[ωB97X-D3(BJ)] gas-phase oxidative addition Ru(cod)(CO)₂ + SiH₂Cl₂ → RuH(SiHCl₂)(cod)(CO)₂, cod: 1,5-cyclooctadiene: Hirshfeld charge of Ru in the first reactant = 0.24 e, d(Si–H) of the reacting bond in the second reactant = 1.47 Å, Mayer bond order of the second reactant's reacting silicon–hydrogen bond = 0.94, charge on the silicon centre in the second reactant by Hirshfeld partitioning = 0.35 e